[ωB97X-D3(BJ)] gaseous NbF5(PH3), name: pentafluoro(phosphine)niobium: shortest central atom–ligand distance d(Nb–F) = 1.841 angstrom, longest Nb–F distance from the central atom to a ligand = 1.872 angstrom, d(Nb–P) = 2.754 angstrom, smallest ∠(F–Nb–F) = 88 °, widest angle at niobium between two Nb–F bonds = 160 °, minimum F-Nb-P angle = 79 °
[PBE0-D3(BJ)] gaseous NbF5(NCMe), NCMe: acetonitrile: r_min(Nb–F), centre to ligand = 1.834 angstrom, longest Nb–F distance from central atom to ligand = 1.868 angstrom, r(Nb-N) between the central atom and the ligand = 2.326 angstrom, intrinsic atomic orbital (IAO) charge of the central Nb atom = 2.15 e, QTAIM atomic charge q(Nb) at the central atom = 3.15 e
[ωB97X-D3(BJ)] gaseous NbF5(OH2), name: aquapentafluoroniobium: shortest central atom–ligand distance d(Nb–F) = 1.832 angstrom, longest Nb–F distance from the central atom to a ligand = 1.880 angstrom, d(Nb–O) = 2.294 angstrom, smallest ∠(F–Nb–F) = 88 °, widest angle at niobium between two Nb–F bonds = 168 °, minimum F-Nb-O angle = 76 °
[ωB97X-D3(BJ)] gaseous NbF5(C2H4)⁻, doublet, anion of: (ethylene)pentafluoroniobium: shortest central atom–ligand distance d(Nb–F) = 1.914 angstrom, longest Nb–F distance from the central atom to a ligand = 1.972 angstrom, r(Nb-C) (center to ligand) = 2.478 angstrom, smallest C2H4-Nb-F angle = 80 degrees, largest C2H4-Nb-F angle = 180 degrees, smallest ∠(F–Nb–F) = 86 °